Crystal & Symmetry & Case & Functional & net spin magnetisation per cell [μB] & max. atomic spin moment m$_{s}$ [μB] \\
\hline
K1 O3 Pd2 & No. 166 & Sr replacing K, 1 out of 8 & r2SCAN & 1 & 0.194 \\
scheelite-type calcium selenate & - & F replacing O, 1 out of 16 & r2SCAN & 1 & 0.171 \\